Relaxed structures from a DFT study of Be on Ga's site in InGaAs2 (P-4m2)

They can include metastable forms and reference structures, such as a clean host or a free molecule. Learned potentials proposed many of the starting structures, and made any amorphous part.

A periodic cell (As128BeGa63In64, charge -1), relaxed in HSE06:
256
Lattice="-16.6389 0 11.8529 16.6389 0 11.8529 0 16.6389 -11.8529" pbc="T T T"
As 0.006 14.572 -10.256
Ga -2.07 14.569 -8.889
Ga 2.079 14.629 -8.862
In 0.001 8.318 -5.923
In -4.157 12.481 -5.928
In 0.006 12.486 -5.927
In 4.152 12.486 -5.927
As 0.002 6.238 -4.327
As -4.159 10.4 -4.331
As 0.001 10.402 -4.332
As 4.158 10.402 -4.332
As -8.324 14.563 -4.326
As -4.158 14.563 -4.334
As 0.006 14.578 -4.348
As 4.152 14.578 -4.348
As 8.317 14.563 -4.334
Ga -2.075 6.229 -2.952
Ga -6.24 10.4 -2.963
Ga -2.078 10.398 -2.962
Ga 2.079 10.395 -2.96
Ga 6.236 10.398 -2.962
Ga -10.406 14.569 -2.952
Ga -6.238 14.562 -2.964
Ga -2.07 14.566 -2.974
Ga 2.079 14.56 -2.973
Ga 6.229 14.566 -2.974
Ga 10.397 14.562 -2.964
Ga 2.079 6.226 -2.949
As -2.077 8.317 -1.593
As 2.079 8.316 -1.592
As -6.24 12.481 -1.595
As -2.077 12.483 -1.6
As 2.079 12.48 -1.598
As 6.235 12.483 -1.6
In 0.01 0.056 0.048
In 0.01 4.103 0.048
In 4.148 4.103 0.048
In -4.153 4.153 0
In -4.159 8.316 0.001
In 0.002 8.304 0.008
In 4.157 8.304 0.008
In 8.318 8.316 0.001
In -12.482 12.494 0.008
In -8.322 12.483 0.001
In -4.157 12.481 -0.003
In 0.001 12.476 0
In 4.157 12.476 0
In 8.315 12.481 -0.003
In 12.48 12.484 0.001
As -4.133 2.08 1.602
As -8.32 6.239 1.594
As -4.157 6.237 1.596
As 0.006 6.227 1.597
As 4.153 6.227 1.597
As 8.315 6.237 1.596
As -12.481 10.404 1.595
As -8.321 10.399 1.594
As -4.159 10.4 1.594
As 0 10.395 1.595
As 4.158 10.395 1.595
As 8.318 10.4 1.594
As 12.48 10.399 1.594
As -12.486 14.572 1.597
As -8.324 14.562 1.596
As -4.16 14.56 1.594
As 0 14.559 1.594
As 4.159 14.559 1.594
As 8.319 14.561 1.594
As 12.482 14.563 1.596
As 0.135 2.08 1.694
As 4.023 2.08 1.694
Ga -2.011 2.08 2.936
Ga 6.169 2.08 2.936
Ga -6.222 2.081 2.959
Be 2.079 2.08 2.964
Ga -10.4 6.24 2.964
Ga -6.237 6.238 2.961
Ga -2.071 6.23 2.963
Ga 2.079 6.17 2.991
Ga 6.229 6.23 2.963
Ga 10.395 6.238 2.961
Ga -14.559 10.418 2.968
Ga -10.402 10.403 2.966
Ga -6.24 10.4 2.963
Ga -2.079 10.396 2.965
Ga 2.079 10.38 2.967
Ga 6.237 10.396 2.965
Ga 10.399 10.4 2.963
Ga 14.56 10.403 2.966
Ga -10.41 14.569 2.964
Ga -6.244 14.561 2.961
Ga -2.08 14.559 2.963
Ga 2.079 14.555 2.964
Ga 6.239 14.56 2.963
Ga 10.402 14.562 2.961
As 2.079 0.136 4.233
As 2.079 4.024 4.232
As -2.068 0.007 4.33
As -6.235 4.159 4.332
As -2.068 4.154 4.33
As 6.226 4.154 4.33
As -10.401 8.32 4.333
As -6.241 8.319 4.333
As -2.078 8.316 4.331
As 2.079 8.292 4.324
As 6.236 8.317 4.331
As 10.399 8.319 4.332
As -14.56 12.507 4.325
As -10.403 12.483 4.331
As -6.24 12.481 4.333
As -2.079 12.48 4.332
As 2.079 12.471 4.331
As 6.238 12.48 4.332
As 10.398 12.481 4.332
As 14.562 12.483 4.331
In -8.316 0.002 5.926
In -4.145 0.003 5.918
In 0.056 0.011 5.879
In 4.102 0.011 5.879
In 8.303 0.003 5.918
In 0.056 4.149 5.879
In 4.102 4.149 5.878
In -12.479 4.157 5.931
In -8.316 4.158 5.927
In -4.145 4.158 5.918
In 8.303 4.158 5.918
In 12.475 4.158 5.927
In -12.481 8.318 5.93
In -8.321 8.316 5.93
In -4.156 8.318 5.925
In 0.006 8.313 5.926
In 4.152 8.313 5.926
In 8.315 8.319 5.925
In 12.48 8.316 5.93
In -8.324 12.481 5.926
In -4.159 12.483 5.93
In 0.001 12.48 5.93
In 4.158 12.481 5.93
In 8.318 12.483 5.929
As -12.481 2.08 7.527
As -8.321 2.08 7.524
As -4.157 2.08 7.519
As 0.003 2.08 7.503
As 4.155 2.08 7.503
As 8.315 2.08 7.519
As 12.479 2.08 7.524
As -12.482 6.238 7.526
As -8.324 6.236 7.527
As -4.158 6.237 7.519
As 0.006 6.221 7.504
As 4.152 6.221 7.504
As 8.317 6.237 7.519
As 12.482 6.236 7.527
As -8.321 10.4 7.522
As -4.159 10.4 7.522
As 0.001 10.397 7.52
As 4.158 10.397 7.52
As 8.318 10.4 7.521
As -4.156 14.563 7.527
As 0.002 14.561 7.525
As 4.157 14.561 7.525
Ga -14.56 2.079 8.907
Ga -10.4 2.08 8.899
Ga -6.236 2.08 8.887
Ga -2.067 2.08 8.876
Ga 2.079 2.08 8.873
Ga 6.226 2.081 8.876
Ga 10.394 2.08 8.887
Ga 14.559 2.08 8.899
Ga -10.406 6.229 8.901
Ga -6.238 6.237 8.889
Ga -2.07 6.234 8.878
Ga 2.079 6.24 8.88
Ga 6.229 6.234 8.878
Ga 10.397 6.238 8.888
Ga -6.24 10.4 8.89
Ga -2.078 10.402 8.891
Ga 2.079 10.404 8.892
Ga 6.236 10.402 8.891
Ga -2.074 14.57 8.901
Ga 2.079 14.572 8.903
As -10.419 0.007 10.275
As -6.243 0.002 10.259
As -2.079 0.003 10.254
As 2.079 0.002 10.252
As 6.237 0.003 10.254
As 10.402 0.002 10.259
As -14.56 4.155 10.277
As -10.419 4.153 10.275
As -6.243 4.159 10.259
As -2.079 4.158 10.254
As 2.079 4.159 10.252
As 6.237 4.158 10.254
As 10.401 4.159 10.259
As 14.577 4.153 10.275
As -10.403 8.317 10.261
As -6.24 8.319 10.258
As -2.076 8.316 10.253
As 2.079 8.319 10.255
As 6.235 8.316 10.253
As 10.399 8.319 10.258
As -6.24 12.481 10.258
As -2.077 12.482 10.26
As 2.079 12.483 10.261
As 6.236 12.481 10.26
In -4.16 0.002 11.85
In 0.002 0 11.849
In 4.157 0 11.849
In 8.318 0.002 11.849
In -4.159 4.159 11.85
In 0.002 4.16 11.849
In 4.157 4.161 11.849
In 8.318 4.159 11.849
In 8.315 8.319 11.85
In -8.327 0.007 11.854
In 12.486 0.007 11.853
In -12.491 0.056 11.901
In -8.327 4.153 11.854
In -4.157 8.319 11.85
In 0.001 8.324 11.853
In 4.157 8.324 11.853
In 0.002 12.495 11.862
As -4.169 2.08 13.449
As -0.002 2.08 13.447
As 4.161 2.08 13.447
As 8.327 2.08 13.448
As -4.16 6.239 13.447
As 0 6.241 13.447
As 4.159 6.241 13.447
As 0 10.404 13.448
As -8.348 2.08 13.455
Ga -6.259 2.08 14.812
Ga -2.085 2.08 14.815
Ga 2.079 2.08 14.816
Ga 6.244 2.08 14.815
Ga -2.08 6.24 14.816
Ga 2.079 6.244 14.818
As -10.413 0.007 16.183
As -6.245 0.001 16.185
As -2.081 0.001 16.185
As 2.079 -0.002 16.185
As 6.24 0.001 16.185
As 10.404 0.001 16.185
As -6.245 4.159 16.185
As -2.081 4.16 16.186
As 2.079 4.161 16.186
As 6.24 4.16 16.186
As -2.079 8.32 16.186
As 2.079 8.328 16.184
In -4.164 0.002 17.779
In -0.001 0.003 17.783
In 4.159 0.003 17.783
In -0.001 4.157 17.784
As 0.001 2.08 19.38
As -2.062 0.007 22.128
As 2.079 0.004 22.13

A periodic cell (As128BeGa63In64, charge -1), relaxed in DD-r2SCAN (8% exact exchange):
256
Lattice="-16.578 0 11.8196 16.578 0 11.8196 0 16.578 -11.8196" pbc="T T T"
As 0.005 14.518 -10.223
Ga -2.063 14.516 -8.864
Ga 2.071 14.571 -8.837
In 0.001 8.288 -5.906
In -4.142 12.435 -5.911
In 0.005 12.44 -5.91
In 4.137 12.44 -5.91
As 0.002 6.215 -4.311
As -4.144 10.361 -4.315
As 0 10.364 -4.316
As 4.143 10.363 -4.316
As -8.293 14.51 -4.311
As -4.143 14.509 -4.318
As 0.005 14.523 -4.331
As 4.138 14.523 -4.331
As 8.286 14.509 -4.318
Ga -6.218 10.361 -2.955
Ga -2.071 10.359 -2.953
Ga 2.071 10.357 -2.952
Ga 6.214 10.359 -2.953
Ga -6.216 14.508 -2.956
Ga -2.064 14.511 -2.965
Ga 2.071 14.506 -2.963
Ga 6.206 14.511 -2.965
Ga 10.359 14.508 -2.956
Ga -2.067 6.207 -2.944
Ga 2.071 6.203 -2.941
Ga -10.368 14.515 -2.944
As -2.07 8.287 -1.592
As 2.071 8.285 -1.591
As -6.218 12.434 -1.594
As -2.069 12.437 -1.599
As 2.071 12.434 -1.596
As 6.212 12.437 -1.599
In 0.008 0.055 0.046
In -4.139 4.138 0
In 0.008 4.089 0.046
In 4.135 4.089 0.046
In -4.144 8.285 0.001
In 0.001 8.273 0.008
In 4.141 8.273 0.008
In 8.287 8.285 0.002
In -12.436 12.449 0.009
In -8.291 12.437 0.002
In -4.142 12.434 -0.003
In 0.001 12.429 0
In 4.142 12.429 0
In 8.285 12.435 -0.003
In 12.434 12.437 0.001
As -4.12 2.072 1.601
As -8.29 6.216 1.593
As -4.142 6.214 1.595
As 0.005 6.204 1.596
As 4.137 6.204 1.596
As 8.285 6.214 1.595
As -12.435 10.366 1.595
As -8.291 10.361 1.594
As -4.144 10.361 1.594
As 0 10.356 1.594
As 4.143 10.356 1.594
As 8.287 10.362 1.594
As 12.434 10.361 1.594
As -12.441 14.518 1.597
As -8.293 14.509 1.595
As -4.145 14.507 1.593
As 0 14.505 1.593
As 4.143 14.505 1.593
As 8.288 14.507 1.593
As 12.436 14.509 1.595
As 0.126 2.072 1.688
As 4.017 2.072 1.689
Ga -2.008 2.072 2.928
Ga 6.15 2.072 2.928
Ga -6.2 2.072 2.951
Be 2.071 2.072 2.955
Ga -10.362 6.217 2.955
Ga -6.214 6.215 2.953
Ga -2.063 6.207 2.955
Ga 2.071 6.151 2.983
Ga 6.206 6.207 2.955
Ga 10.357 6.215 2.953
Ga 2.071 10.344 2.959
Ga -14.506 10.378 2.96
Ga -10.364 10.364 2.958
Ga -6.217 10.361 2.955
Ga -2.071 10.358 2.957
Ga 6.214 10.358 2.957
Ga 10.36 10.361 2.955
Ga 14.507 10.365 2.957
Ga -10.372 14.515 2.955
Ga -6.221 14.507 2.953
Ga -2.073 14.506 2.955
Ga 2.072 14.501 2.956
Ga 6.216 14.506 2.955
Ga 10.364 14.508 2.953
As 2.071 0.127 4.222
As 2.071 4.017 4.222
As -2.061 0.006 4.314
As -6.213 4.144 4.316
As -2.06 4.138 4.314
As 6.203 4.138 4.314
As -10.363 8.289 4.317
As -6.218 8.288 4.317
As -2.07 8.286 4.315
As 2.071 8.264 4.309
As 6.213 8.286 4.315
As 10.361 8.288 4.317
As -10.365 12.437 4.316
As -6.217 12.435 4.317
As -2.072 12.433 4.317
As 2.072 12.426 4.315
As 6.215 12.434 4.317
As 10.36 12.435 4.317
As 14.508 12.437 4.315
As -14.506 12.458 4.31
In -8.286 0.002 5.91
In -4.13 0.003 5.902
In 0.054 0.009 5.865
In 4.089 0.009 5.865
In 8.273 0.002 5.902
In -12.434 4.142 5.914
In -8.286 4.143 5.91
In -4.13 4.142 5.902
In 0.054 4.136 5.864
In 4.088 4.136 5.864
In 8.273 4.142 5.902
In 12.429 4.143 5.91
In -12.436 8.287 5.914
In -8.291 8.285 5.913
In -4.141 8.288 5.909
In 0.006 8.282 5.91
In 4.137 8.282 5.91
In 8.284 8.288 5.909
In 12.434 8.286 5.913
In -8.293 12.435 5.909
In -4.144 12.437 5.913
In 0.001 12.435 5.913
In 4.142 12.435 5.913
In 8.287 12.437 5.913
As -12.435 2.072 7.51
As -8.29 2.072 7.507
As -4.142 2.072 7.502
As 0.003 2.072 7.486
As 4.14 2.072 7.486
As 8.284 2.072 7.501
As 12.433 2.072 7.507
As -12.437 6.215 7.508
As -8.293 6.213 7.509
As -4.143 6.214 7.502
As 0.005 6.199 7.489
As 4.138 6.199 7.489
As 8.286 6.214 7.502
As 12.436 6.213 7.509
As -8.291 10.361 7.505
As -4.144 10.361 7.505
As 0 10.359 7.503
As 4.143 10.359 7.503
As 8.287 10.361 7.504
As -4.142 14.509 7.509
As 0.002 14.507 7.508
As 4.141 14.507 7.508
Ga 2.071 2.072 8.848
Ga -14.506 2.072 8.882
Ga -10.362 2.072 8.874
Ga -6.213 2.072 8.862
Ga -2.06 2.072 8.852
Ga 6.203 2.072 8.851
Ga 10.356 2.072 8.862
Ga 14.505 2.072 8.874
Ga -10.368 6.207 8.876
Ga -6.215 6.214 8.864
Ga -2.063 6.211 8.855
Ga 2.071 6.217 8.856
Ga 6.206 6.211 8.854
Ga 10.358 6.214 8.863
Ga -6.217 10.361 8.865
Ga -2.07 10.363 8.866
Ga 2.072 10.365 8.868
Ga 6.213 10.363 8.866
Ga -2.067 14.515 8.875
Ga 2.072 14.519 8.878
As -10.38 0.006 10.241
As -6.22 0.001 10.227
As -2.071 0.003 10.222
As 2.071 0.001 10.22
As 6.214 0.003 10.221
As 10.363 0.001 10.226
As -14.507 4.14 10.244
As -10.379 4.138 10.241
As -6.22 4.143 10.227
As -2.071 4.142 10.222
As 2.071 4.143 10.22
As 6.214 4.142 10.221
As 10.363 4.144 10.226
As 14.522 4.138 10.241
As -10.365 8.287 10.228
As -6.217 8.288 10.226
As -2.069 8.286 10.221
As 2.072 8.289 10.223
As 6.212 8.286 10.221
As 10.36 8.288 10.225
As -6.217 12.435 10.225
As -2.07 12.436 10.228
As 2.072 12.437 10.228
As 6.213 12.435 10.228
In -8.297 0.006 11.82
In -4.144 0.002 11.816
In 0.002 0 11.816
In 4.141 0 11.815
In 8.287 0.002 11.816
In 12.439 0.006 11.82
In -8.297 4.138 11.82
In -4.144 4.143 11.817
In 0.002 4.145 11.816
In 4.141 4.145 11.816
In 8.287 4.143 11.816
In -4.142 8.288 11.817
In 0.001 8.293 11.82
In 4.142 8.293 11.82
In 8.285 8.288 11.817
In 0.002 12.449 11.828
In -12.443 0.055 11.866
As -8.315 2.072 13.421
As -4.153 2.072 13.415
As -0.002 2.072 13.413
As 4.145 2.072 13.413
As 8.296 2.073 13.414
As -4.145 6.216 13.413
As 0 6.217 13.413
As 4.143 6.217 13.413
As 0 10.366 13.414
Ga -6.235 2.072 14.771
Ga -2.077 2.072 14.773
Ga 2.072 2.072 14.775
Ga 6.22 2.072 14.773
Ga -2.073 6.217 14.775
Ga 2.072 6.221 14.776
As -10.375 0.006 16.134
As -6.222 0.001 16.136
As -2.074 0 16.136
As 2.072 -0.002 16.136
As 6.217 0 16.136
As 10.365 0.001 16.136
As -6.222 4.144 16.136
As -2.074 4.144 16.136
As 2.072 4.146 16.137
As 6.217 4.144 16.137
As -2.072 8.289 16.137
As 2.072 8.296 16.135
In -4.149 0.002 17.729
In -0.001 0.002 17.734
In 4.144 0.002 17.734
In -0.001 4.142 17.734
As 0.001 2.072 19.33
As -2.056 0.006 22.061
As 2.071 0.004 22.064

A periodic cell (As128BeGa63In64, charge -1), relaxed in r2SCAN:
256
Lattice="-16.6121 0 11.8449 16.6121 0 11.8449 0 16.6121 -11.8449" pbc="T T T"
As 0.006 14.549 -10.244
Ga -2.067 14.546 -8.883
Ga 2.076 14.602 -8.855
In 0.001 8.305 -5.919
In -4.15 12.461 -5.923
In 0.006 12.466 -5.922
In 4.146 12.466 -5.922
As 0.002 6.227 -4.319
As -4.153 10.383 -4.323
As 0 10.385 -4.324
As 4.151 10.385 -4.324
As -8.31 14.54 -4.319
As -4.152 14.539 -4.326
As 8.303 14.539 -4.326
As 0.005 14.553 -4.339
As 4.146 14.553 -4.339
Ga -2.072 6.22 -2.951
Ga -6.23 10.383 -2.961
Ga -2.075 10.381 -2.96
Ga 2.076 10.378 -2.958
Ga 6.226 10.38 -2.96
Ga -10.389 14.545 -2.95
Ga -6.228 14.538 -2.962
Ga -2.068 14.541 -2.972
Ga 2.076 14.536 -2.97
Ga 6.219 14.541 -2.972
Ga 10.38 14.538 -2.962
Ga 2.076 6.216 -2.947
As -2.074 8.304 -1.596
As 2.076 8.302 -1.596
As -6.23 12.46 -1.599
As -2.074 12.463 -1.603
As 2.076 12.459 -1.601
As 6.225 12.463 -1.603
In 0.008 0.056 0.047
In -4.147 4.147 0
In 0.008 4.097 0.046
In 4.143 4.097 0.047
In -4.153 8.302 0.001
In 0.001 8.29 0.008
In 4.15 8.29 0.009
In 8.304 8.302 0.002
In -12.462 12.475 0.009
In -8.308 12.463 0.002
In -4.15 12.46 -0.003
In 0.001 12.455 0
In 4.15 12.455 0
In 8.302 12.46 -0.003
In 12.46 12.463 0.002
As -4.127 2.077 1.606
As -8.307 6.229 1.598
As -4.15 6.227 1.599
As 0.005 6.216 1.601
As 4.146 6.216 1.601
As 8.302 6.227 1.6
As -12.461 10.388 1.599
As -8.308 10.382 1.598
As -4.153 10.383 1.598
As 0 10.377 1.599
As 4.151 10.377 1.599
As 8.304 10.383 1.598
As 12.46 10.383 1.598
As -12.466 14.549 1.601
As -8.31 14.539 1.6
As -4.154 14.537 1.598
As 0 14.535 1.598
As 4.152 14.535 1.598
As 8.305 14.537 1.598
As 12.462 14.539 1.599
As 0.129 2.076 1.695
As 4.022 2.076 1.695
Ga -2.011 2.077 2.934
Ga 6.162 2.076 2.934
Ga -6.212 2.077 2.957
Be 2.075 2.076 2.962
Ga -10.383 6.229 2.962
Ga -6.227 6.228 2.959
Ga -2.067 6.219 2.961
Ga 2.076 6.162 2.989
Ga 6.218 6.219 2.961
Ga 10.378 6.228 2.959
Ga -14.536 10.4 2.966
Ga -10.385 10.386 2.964
Ga -6.23 10.383 2.962
Ga -2.075 10.379 2.963
Ga 2.076 10.364 2.966
Ga 6.227 10.379 2.963
Ga 10.382 10.383 2.961
Ga 14.537 10.386 2.964
Ga -10.393 14.546 2.962
Ga -6.234 14.537 2.959
Ga -2.077 14.536 2.961
Ga 2.076 14.531 2.963
Ga 6.229 14.536 2.961
Ga 10.385 14.538 2.959
As 2.076 0.13 4.229
As 2.075 4.023 4.228
As -2.064 0.007 4.322
As -2.064 4.147 4.322
As 6.215 4.147 4.322
As -6.225 4.152 4.324
As -10.384 8.306 4.325
As -6.23 8.305 4.325
As -2.074 8.303 4.323
As 2.076 8.28 4.317
As 6.226 8.303 4.323
As 10.382 8.305 4.325
As -14.536 12.485 4.318
As -10.386 12.462 4.324
As -6.23 12.46 4.325
As -2.076 12.459 4.325
As 2.076 12.451 4.323
As 6.228 12.459 4.325
As 10.382 12.461 4.325
As 14.538 12.463 4.324
As 2.076 16.61 4.325
In -8.303 0.002 5.922
In -4.138 0.003 5.915
In 0.055 0.009 5.877
In 4.096 0.009 5.877
In 8.29 0.002 5.914
In 0.055 4.144 5.876
In 4.096 4.144 5.876
In -12.459 4.15 5.927
In -8.303 4.151 5.923
In -4.138 4.151 5.915
In 8.289 4.151 5.914
In 12.454 4.151 5.922
In -12.461 8.304 5.927
In -8.308 8.302 5.926
In -4.15 8.305 5.922
In 0.006 8.299 5.922
In 4.146 8.299 5.922
In 8.301 8.305 5.921
In 12.459 8.303 5.926
In -8.311 12.46 5.922
In -4.153 12.462 5.926
In 0.001 12.46 5.926
In 4.151 12.46 5.926
In 8.304 12.463 5.925
As -12.461 2.076 7.527
As -8.307 2.077 7.524
As -4.15 2.077 7.519
As 0.003 2.077 7.502
As 4.148 2.077 7.502
As 8.301 2.077 7.519
As 12.459 2.076 7.524
As -12.462 6.227 7.526
As -8.31 6.226 7.527
As -4.152 6.226 7.519
As 0.005 6.212 7.506
As 4.146 6.212 7.505
As 8.303 6.227 7.519
As 12.462 6.226 7.526
As -8.308 10.382 7.522
As -4.153 10.383 7.522
As 0 10.38 7.52
As 4.151 10.38 7.52
As 8.304 10.383 7.521
As -4.15 14.539 7.526
As 0.002 14.537 7.525
As 4.15 14.537 7.525
Ga -14.536 2.076 8.901
Ga -10.383 2.076 8.893
Ga -6.226 2.077 8.881
Ga -2.064 2.077 8.87
Ga 2.076 2.077 8.866
Ga 6.215 2.077 8.87
Ga 10.378 2.077 8.881
Ga 14.535 2.076 8.893
Ga -10.389 6.22 8.895
Ga -6.228 6.227 8.883
Ga -2.068 6.224 8.874
Ga 2.076 6.23 8.875
Ga 6.219 6.224 8.873
Ga 10.38 6.227 8.882
Ga -6.23 10.383 8.884
Ga -2.075 10.385 8.885
Ga 2.076 10.387 8.887
Ga 6.226 10.385 8.885
Ga -2.071 14.545 8.894
Ga 2.076 14.549 8.898
As -6.233 0.001 10.248
As -2.076 0.003 10.242
As 2.076 0.001 10.24
As 6.227 0.003 10.242
As 10.385 0.001 10.247
As -6.233 4.152 10.248
As -2.075 4.151 10.243
As 2.076 4.152 10.24
As 6.227 4.151 10.242
As 10.384 4.152 10.247
As -10.387 8.304 10.249
As -6.23 8.305 10.247
As -2.073 8.303 10.242
As 2.076 8.306 10.244
As 6.225 8.303 10.241
As 10.382 8.305 10.246
As -6.23 12.46 10.246
As -2.074 12.461 10.249
As 2.076 12.463 10.249
As 6.226 12.461 10.249
As -10.401 0.006 10.263
As -14.537 4.149 10.266
As -10.401 4.147 10.263
As 14.553 4.147 10.262
In -8.314 0.006 11.846
In -4.153 0.002 11.842
In 0.002 0 11.841
In 4.15 0 11.841
In 8.304 0.002 11.841
In 12.465 0.007 11.845
In -8.314 4.146 11.846
In -4.153 4.152 11.842
In 0.002 4.154 11.841
In 4.15 4.154 11.841
In 8.304 4.152 11.841
In -4.15 8.305 11.842
In 0.001 8.31 11.846
In 4.151 8.31 11.845
In 8.302 8.305 11.842
In -12.469 0.056 11.892
In 0.002 12.475 11.854
As -4.162 2.077 13.444
As -0.002 2.076 13.443
As 4.154 2.077 13.442
As 8.313 2.077 13.444
As -4.154 6.229 13.443
As 0 6.23 13.443
As 4.152 6.23 13.443
As 0 10.388 13.444
As -8.333 2.076 13.451
Ga -6.248 2.077 14.802
Ga -2.082 2.076 14.805
Ga 2.076 2.076 14.806
Ga 6.233 2.077 14.805
Ga -2.077 6.229 14.806
Ga 2.076 6.234 14.808
As -10.397 0.006 16.167
As -6.235 0.001 16.169
As -2.078 0 16.17
As 6.23 0 16.17
As 10.387 0.001 16.169
As -6.236 4.152 16.169
As -2.078 4.153 16.17
As 2.076 4.154 16.17
As 6.23 4.153 16.17
As -2.076 8.306 16.17
As 2.076 8.314 16.169
In -4.158 0.002 17.767
In -0.001 0.002 17.772
In 4.153 0.003 17.772
In -0.001 4.15 17.772
As 0.001 2.076 19.372
As -2.059 0.006 22.107
As 2.076 0.004 22.11
